Q: What does HSE06 on r2SCAN geometries give for an O atom (bonded to 1 Ga and 3 Zn at 1.91 to 2.12 Å) in amorphous Ga-Zn oxide (Ga:Zn = 1:2) (defect-free, quenched sample 7) (remark: such values missed their lab check; a learned potential made the glass)?
A: The ¹⁷O quadrupole coupling C_Q (eQV_zz/h) is -3.68 MHz.

Task: estimate the HSE06 on r2SCAN geometries result for an O atom (bonded to 1 In and 2 Ga; 3.38 Å from the defect) at interstitial H (charge +1; as a hydroxyl; nearest metals Ga at 2.4 Å, In at 2.5 Å, Ga at 2.5 Å, Ga at 2.8 Å and Ga at 3.0 Å) in amorphous 2:3:1 indium-gallium-zinc oxide (remark: such values missed their lab check; a learned potential made the glass; includes a lasting rearrangement of the glass).
Answer: ¹⁷O quadrupole coupling C_Q (eQV_zz/h) 4.84 MHz

Q: What does r2SCAN give for an O atom (bonded to 3 In and 1 Ga; 3.09 Å from the defect) at an O vacancy (charge +2; the missing O was bonded to 2 In and 1 Ga; nearest metals Ga at 2.6 Å, In at 2.6 Å, In at 2.8 Å, In at 3.2 Å and In at 3.4 Å) in amorphous In-Ga-O with In:Ga = 2:1 (remark: such values missed their lab check; a learned potential made the glass; includes a lasting rearrangement of the glass)?
A: The ¹⁷O quadrupole coupling C_Q (eQV_zz/h) is 3.04 MHz and the electric field gradient asymmetry parameter is 0.77.

Q: What does r2SCAN give for an O atom (bonded to 2 In and 2 Zn; 3.07 Å from the defect) at an O vacancy holding two H (charge +2; as one H on metal and a hydroxyl; the missing O was bonded to 3 In and 1 Zn; nearest metals Zn at 1.8 Å, In at 2.2 Å, In at 2.3 Å, In at 2.8 Å and In at 3.0 Å) in amorphous In-Zn-O with In:Zn = 1:1 (remark: such values missed their lab check; a learned potential made the glass)?
A: The ¹⁷O quadrupole coupling C_Q (eQV_zz/h) is -3.66 MHz and the electric field gradient asymmetry parameter is 0.44.

Q: What does r2SCAN give for an O atom (bonded to 2 Ga and 1 Zn; 3.74 Å from the defect) at interstitial H (charge -1; as a hydroxyl; nearest metals Ga at 2.4 Å, Ga at 2.4 Å, Ga at 2.6 Å, Ga at 2.9 Å and Ga at 3.0 Å) in amorphous Ga-Zn oxide (Ga:Zn = 2:1) (remark: such values missed their lab check; a learned potential made the glass; metals trap two of the electrons; includes a lasting rearrangement of the glass)?
A: The ¹⁷O quadrupole coupling C_Q (eQV_zz/h) is 5.69 MHz and the electric field gradient asymmetry parameter is 0.70.

Q: What does r2SCAN give for an O atom (bonded to 3 In; to 4 In without the defect; 2.44 Å from the defect) at an O vacancy with one H 2.8 Å away (charge -1; as H on metal; the missing O was bonded to 3 In and 1 Ga; the metals nearest to the vacant site are Ga at 1.4 Å, In at 2.0 Å, In at 2.5 Å, In at 3.6 Å and Ga at 3.9 Å) in amorphous 3:1:1 indium-gallium-zinc oxide (remark: such values missed their lab check; a learned potential made the glass; metals trap two of the electrons, and in HSE06 such forms are almost never as stable as charge +1)?
A: The ¹⁷O quadrupole coupling C_Q (eQV_zz/h) is 1.97 MHz and the electric field gradient asymmetry parameter is 0.38.

Q: What does r2SCAN give for an O atom (bonded to 2 In and 2 Zn; 2.77 Å from the defect) at an O vacancy with two H 4.3 Å away (charge 0; as two H on metals; the missing O was bonded to 4 In; the metals nearest to the vacant site are In at 2.2 Å, In at 2.7 Å, In at 2.7 Å, In at 2.9 Å and Zn at 3.0 Å) in amorphous In-Zn-O with In:Zn = 1:2 (remark: such values missed their lab check; a learned potential made the glass; includes a lasting rearrangement of the glass)?
A: The ¹⁷O quadrupole coupling C_Q (eQV_zz/h) is 2.33 MHz and the electric field gradient asymmetry parameter is 0.46.

Q: What does HSE06 on r2SCAN geometries give for an O atom (bonded to 3 In and 1 Zn at 2.00 to 2.27 Å) in amorphous 3:2:1 indium-gallium-zinc oxide (undefected host, quenched structure no. 7) (remark: such values missed their lab check; a learned potential made the glass; the sign means little, as η is near 1)?
A: The ¹⁷O quadrupole coupling C_Q (eQV_zz/h) is -1.56 MHz.

Task: estimate the HSE06 on r2SCAN geometries result for an O atom (bonded to 3 In at 2.04 to 2.20 Å) in amorphous In-Zn-O with In:Zn = 5:1 (undefected host, quenched structure no. 5) (remark: such values missed their lab check; a learned potential made the glass).
Answer: ¹⁷O quadrupole coupling C_Q (eQV_zz/h) 3.17 MHz

Task: estimate the HSE06 on r2SCAN geometries result for an O atom (bonded to 1 In and 2 Ga at 1.82 to 2.23 Å) in amorphous In-Ga oxide (In:Ga = 1:5) (defect-free, quenched sample 5) (remark: such values missed their lab check; a learned potential made the glass).
Answer: ¹⁷O quadrupole coupling C_Q (eQV_zz/h) 5.97 MHz

Task: estimate the HSE06 on r2SCAN geometries result for an O atom (bonded to 3 In and 1 Zn; 3.42 Å from the defect) at an O vacancy (charge 0; the missing O was bonded to 1 In and 2 Zn; nearest metals Zn at 1.6 Å, In at 1.6 Å, Zn at 1.9 Å, Ga at 3.4 Å and Ga at 3.6 Å) in amorphous 1:2:1 indium-gallium-zinc oxide (remark: such values missed their lab check; a learned potential made the glass).
Answer: ¹⁷O quadrupole coupling C_Q (eQV_zz/h) -1.07 MHz

Q: What does LAK on r2SCAN geometries give for an O atom (bonded to 3 Ga; 2.67 Å from the defect) at an O vacancy (charge +2; the missing O was bonded to 1 In, 2 Ga and 1 Zn; nearest metals Ga at 1.9 Å, Zn at 2.2 Å, In at 2.3 Å, Ga at 2.4 Å and Ga at 3.5 Å) in amorphous 1:4:1 indium-gallium-zinc oxide (remark: such values missed their lab check; a learned potential made the glass; includes a lasting rearrangement of the glass)?
A: The ¹⁷O quadrupole coupling C_Q (eQV_zz/h) is 4.54 MHz.

Task: estimate the LAK on r2SCAN geometries result for an O atom (bonded to 3 In and 1 Ga; 3.97 Å from the defect) at interstitial H (charge +1; as a hydroxyl; nearest metals In at 2.7 Å, In at 2.7 Å, In at 2.8 Å, In at 2.9 Å and In at 3.0 Å) in amorphous In-Ga-O with In:Ga = 3:1 (remark: such values missed their lab check; a learned potential made the glass; includes a lasting rearrangement of the glass; the sign means little, as η is near 1).
Answer: ¹⁷O quadrupole coupling C_Q (eQV_zz/h) -1.95 MHz

Q: What does LAK on r2SCAN geometries give for an O atom (bonded to 2 In and 2 Zn; 3.92 Å from the defect) at interstitial H (charge +1; as a hydroxyl; nearest metals Zn at 2.4 Å, Zn at 2.5 Å, Zn at 2.5 Å, Zn at 2.7 Å and In at 3.2 Å) in amorphous In-Ga-Zn oxide (In:Ga:Zn = 1:1:4) (remark: such values missed their lab check; a learned potential made the glass)?
A: The ¹⁷O quadrupole coupling C_Q (eQV_zz/h) is -1.30 MHz.

Q: What does LAK on r2SCAN geometries give for an O atom (bonded to 2 In and 1 Ga; 3.90 Å from the defect) at an O vacancy with one H 4.0 Å away (charge +1; as H on metal; the missing O was bonded to 1 In and 2 Zn; the metals nearest to the vacant site are Zn at 1.8 Å, In at 2.2 Å, Zn at 2.3 Å, In at 2.8 Å and Ga at 3.1 Å) in amorphous InGaZnO4 (cooled at 270 K/ps) (remark: such values missed their lab check; a learned potential made the glass; includes a lasting rearrangement of the glass)?
A: The ¹⁷O quadrupole coupling C_Q (eQV_zz/h) is 3.52 MHz.

Q: What does r2SCAN give for an O atom (bonded to 3 Ga and 1 Zn at 1.92 to 2.25 Å) in amorphous Ga-Zn-O with Ga:Zn = 5:1 (undefected host, quenched structure no. 4) (remark: such values missed their lab check; a learned potential made the glass)?
A: The ¹⁷O quadrupole coupling C_Q (eQV_zz/h) is -2.62 MHz and the electric field gradient asymmetry parameter is 0.33.